Within r²SCAN, an In atom (bonded to 6 O; 3.82 Å from the defect) at an O vacancy holding one H (charge +1; as H on metal; the missing O was bonded to 3 In; nearest metals In at 2.1 Å, In at 2.3 Å, In at 3.1 Å, In at 3.7 Å and In at 3.9 Å) in amorphous form of In2O3 (remark: such values missed their lab check, which had only other elements; a learned potential made the glass; includes a lasting rearrangement of the glass) is found to have a ¹¹⁵In C_Q of -165 MHz and a quadrupolar asymmetry of 0.71.
Within HSE06 on r²SCAN geometries, an In atom (bonded to 5 O at 2.07 to 2.49 Å) in amorphous InGaZnO4 of low density (5.53 g/cm³) (defect-free, quenched sample 7) (remark: such values missed their lab check, which had only other elements; a learned potential made the glass) is found to have a ¹¹⁵In C_Q of 158 MHz.